Computed values

transition-state theory on r²SCAN+rVV10 run on clean (111) surface of copper, tricarbonyl(trimethylenemethane)ruthenium adsorbed on a full inhibitor layer of (dimethylamino)dimethyl(octyl)silane (bound by SiMe2(nOct)(NMe2) → SiC12H28N* + ½ H2; 1.3 per nm²), 1.48 nm² cell, gas at 10 Pa (remark: not checked against measurements; with estimated vibrations) finished: log10 of the equilibrium fractional coverage by the intact molecule at 250 °C, ignoring reactions = -8.8
transition-state theory on optB88-vdW//r²SCAN+rVV10 run on OH-terminated amorphous HfO2 (6.7 OH nm⁻²), (cyclopentadienyl)tris(dimethylamido)hafnium adsorbed on a full inhibitor layer of octylphosphonic acid (bound by OctPO3H2 + OH* → PC8H17O3* + H* + H2O; 5.0 per nm²), 1.19 nm² cell, gas at 10 Pa (remark: not checked against measurements; one patch of a glass that a learned potential made; the reference layer relaxed to a lower form; with estimated vibrations) finished: log10 of the equilibrium fractional coverage by the intact molecule at 250 °C, ignoring reactions = -7.7
transition-state theory on optB88-vdW//r²SCAN+rVV10 run on amorphous SiO2 with 4.1 OH per nm², bis(cyclopentadienyl)nickel adsorbed on a full inhibitor layer of (dimethylamino)trimethylsilane (bound by SiMe3(NMe2) + H* → SiC3H9* + C2H7N; 2.8 per nm²), 1.45 nm² cell, gas at 10 Pa (remark: not checked against measurements; one patch of a glass that a learned potential made; the slab has a lower form; with estimated vibrations) finished: log10 of the equilibrium fractional coverage by the intact molecule at 250 °C, ignoring reactions = -5.9
transition-state theory on optB88-vdW//r²SCAN+rVV10 run on clean (110) surface of tungsten, MoF6 adsorbed on a full inhibitor layer of butanal (bound by butanal → C4H7O* + ½ H2; 4.0 per nm²), 1.48 nm² cell, gas at 10 Pa (remark: not checked against measurements; the adsorbed precursor is ionized, so this holds only at about one per cell; with estimated vibrations) finished: log10 of the equilibrium fractional coverage by the intact molecule at 400 °C, ignoring reactions = -3.7
transition-state theory on optB88-vdW//r²SCAN+rVV10 run on clean (0001) surface of ruthenium, HfCl4 adsorbed on a full inhibitor layer of octylphosphonic acid (bound by OctPO3H2 → PC8H18O3* + ½ H2; 5.7 per nm²), 1.57 nm² cell, gas at 10 Pa (remark: not checked against measurements; with estimated vibrations) finished: log10 of the equilibrium fractional coverage by the intact molecule at 250 °C, ignoring reactions = -8.5
transition-state theory on optB88-vdW//r²SCAN+rVV10 run on pristine (100) surface of TiN, bis(ethylcyclopentadienyl)ruthenium adsorbed on a full inhibitor layer of ethanethiol (bound by EtSH → C2H5S* + ½ H2; 5.0 per nm²), less one molecule per cell,, 1.78 nm² cell, gas at 10 Pa (remark: not checked against measurements; with estimated vibrations) finished: log10 of the equilibrium fractional coverage by the intact molecule at 250 °C, ignoring reactions = -3.9
transition-state theory on rev-vdW-DF2//r²SCAN+rVV10 run on clean (110) surface of molybdenum, Mo(CO)6 adsorbed on a full inhibitor layer of diethyl sulfide (bound by Et2S → C2H5S* + C2H5*; 2.6 per nm²), 1.54 nm² cell, gas at 10 Pa (remark: not checked against measurements; with estimated vibrations) finished: log10 of the equilibrium fractional coverage by the intact molecule at 250 °C, ignoring reactions = -8.6
transition-state theory on r²SCAN+rVV10 run on amorphous MoO3 with 4.1 OH per nm² (a model of molybdenum's native oxide), carrying the product of Ru(PhEt)(Et-chd) → Ru(PhEt)* + Et-chd, H2 adsorbed, 1.46 nm² cell, gas at 10 Pa (remark: not checked against measurements; a structure isn't fully relaxed; includes a rearrangement of the surface; its electronic state is in doubt; one patch of a glass that a learned potential made; the precursor's own reaction is doubtful) finished: log10 of the equilibrium fractional coverage by the intact molecule at 250 °C, ignoring reactions = -9.4